Computed values

amorphous Ga-Zn oxide (Ga:Zn = 1:1) (defect-free, quenched sample 3) was studied in LAK ΔSCF on r2SCAN geometries (remark: such values missed their lab check; a learned potential made the glass), where its shift in the mean binding-energy separation (O 1s minus Ga 2p) with respect to crystalline β-Ga2O3 equals -0.01 eV and its Δ[EB(O 1s) − EB(Zn 2p)] (mean binding energies, relative to crystalline ZnO) equals 0.06 eV.